Calculated properties

As measured, bulk SnS (orthorhombic) has a band gap of 1.09 eV (indirect, bulk). At the HISS+SOC level, the (001) surface of SnS [P4/nmm] (5.7 Å film) shows a computed energy gap of 2.05 eV.

At the HSE12 level, tetragonal Ag2 Pd5 Zr1(100) surface [I4/mmm, #139] (10.1-Å-thick slab) shows a density of states within about 0.2 eV of the Fermi energy of 0.165 states/eV per atom.

According to M05-2X, In4Al3AsSb6 [P1] has a computed largest gap near E_F of 2.829 eV and a computed highest occupied to lowest unoccupied eigenvalue gap of 2.829 eV.

At the MEAM (force field) level, rhombohedral Co1 Fe2 Ni4 [R3m, #160] shows a minimum optical phonon frequency ω_min at the Γ point (imaginary modes negative) of 57.34 cm⁻¹.